Computed values

When the P-doped Σ13 (510)[001] symmetric tilt grain boundary of bcc Mo (interstitial, 1.32 solute atoms per nm²) is calculated with r²SCAN, the nearest-neighbor P-Mo distance (shortest) is 2.44 Å, the q$_{Bader}$(P solute) is -1.29 e and the normal expansion relative to the clean grain boundary is 0.12 Å.